First-principles data

PBEsol predicts that La2O6RuSc [No. 87] (lattice fixed to that of La2RuAlO6) has a total magnetic moment per atom of 0.10 μ_B/atom.
HSEsol predicts that dichromium pentafluoride [No. 15] (-2.25% strain applied along the [010] axis) has a total magnetic moment per atom of 1.00 μ_B/atom.
PBEsol predicts that DyLiSe2 [No. 166] has a total magnetic moment per atom of 1.25 μ_B/atom.
AM05 gives Li2MnO8V3 [No. 166] (P = 2 GPa) a total magnetic moment per atom of 0.49 μ_B/atom.
LAK predicts that FePd2Pt [Pmmm] (+1.6% uniaxial strain along [010]) has a total magnetic moment per atom of 1.05 μ_B/atom.
HSE06 gives monoclinic Cr3Te4 (ferromagnetic (010) planes stacked antiferromagnetically) a total magnetic moment per atom of 0.00 μ_B/atom. In the lab, Cr3Te4 (monoclinic, C2/m) shows a saturation moment per atom of 0.986 μB.
PBEsol gives CoGeMnSi [No. 4] (biaxial ε∥ = +1%, (001) plane) a total magnetic moment per atom of 0.42 μ_B/atom.
LDA gives CFeGaMn2 [No. 123] a total magnetic moment per atom of 0.64 μ_B/atom.
PBEsol gives Co2RhRu [No. 156] (+1.5% equibiaxial strain in (0001), other strain components zero) a total magnetic moment per atom of 0.77 μ_B/atom.
PBE predicts that CoLa2O4 [No. 139] (lattice fixed to that of Nd2CoO4) has a total magnetic moment per atom of 0.22 μ_B/atom.
r²SCAN+rVV10 gives MnS3Sb [No. 148] (-2.4% equibiaxial strain in (0001), other strain components zero) a total magnetic moment per atom of 0.00 μ_B/atom.
PBE gives an atomically thin sheet of BiMnSbSe4 a total magnetic moment per atom of 0.71 μ_B/atom.